First-principles data

| Compound | Symmetry | System | Functional | Remark | Highest-frequency Γ mode without LO–TO splitting [cm^-1] |
|---|---|---|---|---|---|
| Zn2GeTe4 | I-42m | +1.5% uniaxial strain along [100], other dimensions held | MACE-MPA-0+D3(BJ) (machine-learned potential) | without LO-TO splitting | 212 |